With DFT-LDA, we obtain for a sheet of α-MgCl2 (R-3m) (3 layers) an electron affinity (EA) of 2.82 eV.